orthorhombic CaPdAu in Imma, orthorhombic by SevenNet-0 (machine-learned potential) → Hill shear modulus 23.57 GPa, Young's modulus (Voigt–Reuss–Hill average) 65.35 GPa, Poisson's ratio (Hill) 0.386, longitudinal sound velocity vl (polycrystalline) 3.705 km/s, polycrystalline shear wave velocity 1.595 km/s, elastic Debye temperature θD 196.0 K
monoclinic ordered Mg0.25Hg0.25Zn0.5Se0.5S0.5 in Cm, monoclinic by PET-OMat-S+D3(BJ) (machine-learned potential) → Hill shear modulus 20.03 GPa, Young's modulus (Voigt–Reuss–Hill average) 53.87 GPa, Poisson's ratio (Hill) 0.344, longitudinal sound velocity vl (polycrystalline) 4.048 km/s, polycrystalline shear wave velocity 1.972 km/s, elastic Debye temperature θD 231.0 K
cubic KBa2O6I in Fm-3m, cubic by WC → Hill shear modulus 33.44 GPa, Young's modulus (Voigt–Reuss–Hill average) 88.12 GPa, single-crystal elastic constant C11 176.3 GPa, single-crystal elastic constant C12 32.52 GPa, single-crystal elastic constant C44 18.89 GPa
orthorhombic cobalt digermanide (CoGe2) in Cmce, orthorhombic by PET-OMat-S (machine-learned potential) → Hill shear modulus 55.99 GPa, Young's modulus (Voigt–Reuss–Hill average) 145.8 GPa, Poisson's ratio (Hill) 0.302, longitudinal sound velocity vl (polycrystalline) 5.063 km/s, polycrystalline shear wave velocity 2.695 km/s, elastic Debye temperature θD 366.3 K